Computed values

At the PW6B95-D3(BJ)//ωB97X-D3(BJ) level, the pre-reaction complex of the gas-phase silylation RhCl(CO)<sub>2</sub> + SiH<sub>4</sub> → Rh(SiH<sub>3</sub>)(CO)<sub>2</sub> + HCl (singlet) (remark: not checked against measurements) shows an enthalpy at 298 K relative to the separated reactants of -71.2 kJ/mol. According to PBE0-D3(BJ)//ωB97X-D3(BJ), the reactant complex of the gas-phase abstraction Ni(dmap)2 + H → Ni(CH3N(CH3)CHCH(CH3)O)(dmap) + H2 (doublet; dmap: 1-dimethylamino-2-propoxide) (remark: not checked against measurements) has an enthalpy at 298 K relative to the separated reactants of -82.4 kJ/mol. According to PBE0-D3(BJ)//ωB97X-D3(BJ), the product-side complex on the gas-phase ligand-exchange pathway from MoO<sub>2</sub>F<sub>2</sub> + AlH(CH<sub>3</sub>)<sub>2</sub> to MoH(O)<sub>2</sub>F + Al(CH<sub>3</sub>)<sub>2</sub>F (singlet) (remark: not checked against measurements) has an enthalpy at 298 K relative to the separated reactants of -171.7 kJ/mol. According to ωB97M-V//ωB97X-D3(BJ), the product-side complex on the gas-phase ligand-exchange pathway from ReCl<sub>5</sub> + Si<sub>2</sub>H<sub>6</sub> to ReHCl<sub>4</sub> + SiH<sub>3</sub>SiH<sub>2</sub>Cl (triplet) (remark: not checked against measurements; strong spin-orbit coupling is left out) has an enthalpy at 298 K relative to the separated reactants of -66.9 kJ/mol. At the PBE0-D3(BJ)//ωB97X-D3(BJ) level, the precursor complex in the gas-phase ligand metathesis of CuI with SiH<sub>2</sub>Cl<sub>2</sub> giving CuCl and SiH<sub>2</sub>ClI (singlet) (remark: not checked against measurements) shows an enthalpy at 298 K relative to the separated reactants of -78.0 kJ/mol. At the r²SCAN-D4//ωB97X-D3(BJ) level, the reactant complex of the gas-phase abstraction MoH2Cp2 + O → MoHCp2 + OH (triplet) (remark: not checked against measurements) shows an enthalpy at 298 K relative to the separated reactants of -167.6 kJ/mol. At the ωB97M-V//ωB97X-D3(BJ) level, the reactant complex of the gas-phase abstraction Ru(EtCp)2 + CH3 → Ru(cyclo[C(CHCH3)CHCHCHCH])(EtCp) + CH4 (doublet) (remark: not checked against measurements) shows an enthalpy at 298 K relative to the separated reactants of -5.4 kJ/mol. At the PW6B95-D3(BJ)//ωB97X-D3(BJ) level, the reactant adduct of the vapor-phase abstraction step RhCl3 + H → RhCl2 + HCl (in the doublet electronic state) (remark: not checked against measurements; a ground state's spin is unsure) shows an enthalpy at 298 K relative to the separated reactants of -246.9 kJ/mol. According to ωB97M-V//ωB97X-D3(BJ), an intermediate of the gas-phase ligand exchange Ru(EtCp)(dmpd) + Al(CH3)3 → Ru(EtCp)(CH3) + Al(dmpd)(CH3)2 (singlet, with both the old and the new bonds; dmpd: 2,4-dimethylpentadienyl) (remark: not checked against measurements) has an enthalpy at 298 K relative to the separated reactants of -7.3 kJ/mol. According to r²SCAN-D4//ωB97X-D3(BJ), the reactant complex of the gas-phase ligand exchange Ta(CH3)3Cl2 + SiH2Cl2 → Ta(CH3)2Cl3 + SiH2ClCH3 (singlet) (remark: not checked against measurements) has an enthalpy at 298 K relative to the separated reactants of -8.4 kJ/mol. At the r²SCAN-D4//ωB97X-D3(BJ) level, the gas-phase adduct of Ga(CH<sub>3</sub>)<sub>3</sub> with SiH<sub>3</sub>N(CH<sub>3</sub>)<sub>2</sub> preceding ligand exchange to Ga(N(CH<sub>3</sub>)<sub>2</sub>)(CH<sub>3</sub>)<sub>2</sub> and SiH<sub>3</sub>CH<sub>3</sub> (singlet) (remark: not checked against measurements) shows an enthalpy at 298 K relative to the separated reactants of -68.8 kJ/mol. At the PBE0-D3(BJ)//ωB97X-D3(BJ) level, the precursor complex in the gas-phase ligand metathesis of VCl<sub>4</sub> with Al(CH<sub>3</sub>)<sub>3</sub> giving V(CH<sub>3</sub>)Cl<sub>3</sub> and Al(CH<sub>3</sub>)<sub>2</sub>Cl (doublet) (remark: not checked against measurements) shows an enthalpy at 298 K relative to the separated reactants of -23.9 kJ/mol. According to ωB97M-V//ωB97X-D3(BJ), the product-side complex on the gas-phase ligand-exchange pathway from NbI<sub>5</sub> + Al(CH<sub>3</sub>)<sub>3</sub> to Nb(CH<sub>3</sub>)I<sub>4</sub> + Al(CH<sub>3</sub>)<sub>2</sub>I (singlet) (remark: not checked against measurements) has an enthalpy at 298 K relative to the separated reactants of -112.0 kJ/mol. According to ωB97M-V//ωB97X-D3(BJ), the reactant complex of the gas-phase protolysis Cu(Me-amd) + HI → CuI + HMe-amd (singlet; HMe-amd: N,N'-dimethylacetamidine, Me-amd: N,N'-dimethylacetamidinate) (remark: not checked against measurements) has an enthalpy at 298 K relative to the separated reactants of -83.5 kJ/mol. According to r²SCAN-D4//ωB97X-D3(BJ), the reactant complex of the gas-phase abstraction Ir(MeCp)(chd) + H → Ir(cyclo[C(CH2)CHCHCHCH])(chd) + H2 (doublet; chd: 1,3-cyclohexadiene) (remark: not checked against measurements) has an enthalpy at 298 K relative to the separated reactants of 2.3 kJ/mol. At the PW6B95-D3(BJ)//ωB97X-D3(BJ) level, the precursor complex in the gas-phase ligand metathesis of MoO<sub>2</sub>F<sub>2</sub> with BH<sub>3</sub> giving MoH(O)<sub>2</sub>F and BH<sub>2</sub>F (singlet) (remark: not checked against measurements) shows an enthalpy at 298 K relative to the separated reactants of -89.8 kJ/mol.